Calculated properties

r²SCAN predicts that TaVCo2Ge2 (Pm, no. 6) has an effective electron mass at 2° to the ab-plane normal of 0.37 m0, an effective electron mass in the b direction of 0.72 m0 and an effective mass mn* for electrons 2° away from the a axis of 0.77 m0.

r2SCAN+U gives NaMnAlF6 (P-31c, no. 163) a me* in the ab plane of 0.57 m0 and an electron effective mass me* along the c direction of 0.62 m0.

r²SCAN gives PdInTaO6 (P4_2nm, no. 102) a me* in the ab plane of 0.59 m0 and an electron effective mass me* along the c direction of 2.2 m0.

r²SCAN predicts that 2H-AuAlO2 (P6_3/mmc, no. 194) has a me* in the ab plane of 1.2 m0 and an electron effective mass me* along the c direction of 0.29 m0.